{"formula": "substitutional nitrogen (N_O) near the interface in an amorphous Al2O3-on-In3GaZn2O8 stack, both layers amorphous", "case": "at a depth of 0.1 Å in amorphous In3GaZn2O8 from interface 1", "xc": "HISS", "remark": "one site in one model; a metastable level in HSE06; the same calculation in HSE06 missed its lab check", "transition level above valence band of amorphous In3GaZn2O8 (+1/0) [eV]": 1.91}
{"formula": "substitutional gallium (Ga_Hf) near the interface in an amorphous HfO2-on-In3GaZn2O8 stack, both layers amorphous", "case": "at a depth of 1.2 Å in amorphous HfO2 from interface 2, 6-fold coordinated by O", "xc": "r²SCAN", "remark": "one site in one model; a metastable level in HSE06; involves a charge at which the stack's own anions bond to each other; the same calculation in HSE06 missed its lab check", "transition level above valence band of amorphous In3GaZn2O8 (+1/0) [eV]": 0.96}